Simulation summary

Compound	Symmetry	System	Theory	Remark	Result
trigonal GaCoSrO₆	P3̄1m	-	HSE06	doubtful	magnetization M 0.44 Bohr magnetons per atom
monoclinic perfluoropentacene (C₂₂F₁₄)	P2₁/c	-	r²SCAN+rVV10	-	direction-averaged hole mass m_h (harmonic mean) 1.625 m_e
Cu2HgSnS4	I-4	-	PBEsol	-	reflectance (589 nm) 30.57 %; refractive index n (λ = 589 nm) 3.005; extinction coefficient k at 589 nm 1.128; refractive index n (λ = 193 nm) 2.168; extinction coefficient k at 193 nm 1.838
tetragonal Al₃Co₄Nb	I4/mmm	under biaxial strain of -2% in the (001) plane	r2SCAN	-	lattice parameter along the a axis 4.020 Å; length of lattice vector c 12.01 Å; D_calc 7.012 g/cc; ⟨d_NN⟩ 2.490 Å; minimum distance from Nb to its nearest neighbors 2.529 Å; first-shell Nb bond distance (max.) 2.529 Å
orthorhombic Ga₂In₂BAs₅	Imm2	Imm2 ordered phase, 20% dissimilar pairs	HSE06	-	theoretical VBM–CBM gap 0.63 eV
trigonal W₂V₂S₇Te	P3m1	-	rev-vdW-DF2	-	enthalpy of formation -0.89 eV/atom
cubic Co₂Pu	Fd3̄m	-	optPBE-vdW	doubtful	softest optical mode frequency at q = 0 (negative if unstable) 69.40 cm⁻¹
triclinic C₂₄H₁₆F₄I₂N₂	P1̄	uniaxial [010] strain of +2.4%, laterally clamped	rVV10	-	⟨d_NN⟩ 1.244 Å; minimum distance from C to its nearest neighbors 1.088 Å; first-shell C bond distance (max.) 1.511 Å
monoclinic Ti₂CoS₄	C2/m	external pressure of 4 GPa	r2SCAN	-	first-shell Ti bond distance (max.) 2.462 Å; dilatation ΔV/V -3.419 %
tetragonal Ag₃Hf₅	P4/mmm	-	PBEsol	-	average DOS within approximately ±0.2 eV of the Fermi level 0.641 states/eV per atom
tetragonal Sc₈Si	I4/mmm	-	r²SCAN+SOC	-	enthalpy of formation -0.11 eV/atom
Mg5RhZn	P4/mmm	-	TM	-	average DOS within approximately ±0.2 eV of the Fermi level 0.425 states/eV per atom